First-principles data

Compound  System  Functional  Remark  r(O–O) [Å]  Largest harmonic vibrational wavenumber with only the defect atoms free to move [cm-1]  Average Bader effective charge of the O in question [e]
O_i in amorphous InGaZnO4 with a low mass density of 4.75 g/cm³  charge 0, as a peroxide ion, with O bonded to Ga at 1.86 Å, and O bonded to Zn at 1.97 Å, In at 2.14 Å  r²SCAN  a learned potential made the glass  1.481  872  -0.71